Task: estimate the rev-vdW-DF2 result for atomic B adsorbed on Cu(111).
Answer: shortest bond from adsorbate B to surface Cu 1.88 Å